Simulation summary

Compound & Symmetry & System & Functional & Result \\
\hline
CoNiSi4 & C2/m & +3% (001) biaxial strain, out-of-plane dimension fixed & LDA & E_strained − E_unstrained 27.52 meV atom⁻¹; ⟨σ∥⟩ (tension positive) 10.98 GPa \\
CaI2 & Pnnm & -0.8% axial strain in the [010] direction & LDA & E_strained − E_unstrained 0.141 meV atom⁻¹; uniaxial stress (+ tensile, − compressive) -0.147 GPa \\